First-principles data

SnSr3BaS5 (space group Cm, #8) | HSE | calculated band gap: 2.29 eV
Bi2Ca2O7 (space group Imma, #74), Ti atom occupying a Bi lattice site (site 2 of 2), 1 out of 8 | r²SCAN | a-axis lattice constant: 7.579 Å | cell length b: 10.59 Å | lattice parameter c: 7.612 Å | avg. dopant–NN distance (6 neighbors): 1.941 Å | volumetric strain based on volume per atom: -1.794 %
Al2C (10-10) surface (space group P63/mmc, #194), 13.5-Å-thick slab | HSE (remark: doubtful) | calculated minimum direct band gap: 0.692 eV
Mg3Pt7, (100) film, about 14 Å thick ({110} on the underlying cubic axes) | HSE | mean density of states in a window of roughly ±0.2 eV centred on EF: 0.477 states/eV per atom
InAg5 (space group R32, #155) | GGA-PBEsol | mean density of states in a window of roughly ±0.4 eV centred on EF: 0.283 states/eV per atom
Ni4Pd (110) surface (space group I4/mmm, #139), 9.0-Å-thick slab | GGA-PBEsol | surface energy γ: 2.29 J/m2
HfLa2SrO6 (space group R3, #146), neutral Sr vacancy, 40 atoms/cell | HISS | calculated largest energy gap near the Fermi level: 5.001 eV | calculated HOMO-LUMO energy gap ΔEHL: 0.171 eV | net spin magnetic moment per cell: 2 μB | largest atomic spin magnetic moment: 0.430 μB
In2AlPt2 (space group Cm, #8) | GGA-PBEsol | mean density of states in a window of roughly ±0.4 eV centred on EF: 0.228 states/eV per atom | Pt2In3–Pt2Al3 mixing energy (P-3m1 endmembers as reference): 76.82 meV per atom
Sc3Zn4Si2 (space group P-62m), (10-10) surface, 11.1 Å film | DFT-LDA (remark: doubtful: it includes the strain energy of another functional's geometry) | surface energy γ: 2.02 J/m2
ordered Ga0.125Al0.875N (space group Amm2, #38), neutral Al vacancy (site 3 of 5), 48-atom supercell, referenced to the pure elements | PET-OMat-S (machine-learned potential) | formation enthalpy: 7.40 eV
PdSc6Si2 (space group P-62m, #189) | GGA-PBEsol (remark: without LO-TO splitting) | top zone-centre optical mode: 299 cm-1
NiAuSnSb, (11-20) film, about 10 Å thick (on the ordered crystal's own axes), with Ge for the outermost Sn | GGA-PBEsol | mean density of states in a window of roughly ±0.2 eV centred on EF: 0.539 states/eV per atom
TaSnS3Se (space group P3m1), N substituting for S (site 2 of 3), 1 in 12 | rVV10 | mean density of states in a window of roughly ±0.4 eV centred on EF: 0.426 states/eV per atom
Sn2Ge3SiN8 (space group R3m, #160) | r²SCAN | a-axis lattice constant: 5.945 Å | lattice parameter c: 14.74 Å
L12-ordered Pt3Co, Li atom occupying a Pt lattice site, 1 out of 24 | r²SCAN | mean density of states in a window of roughly ±0.4 eV centred on EF: 0.757 states/eV per atom | spin polarisation of the electronic states near the Fermi level: -21.62 % | net spin magnetic moment per cell: 23 μB | largest atomic spin magnetic moment: 2.275 μB
Sc2RuAl3 (space group P63/mmc), (10-10) surface, 4.6 Å film | MACE-MPA-0 (machine-learned potential) | surface energy γ: 1.36 J/m2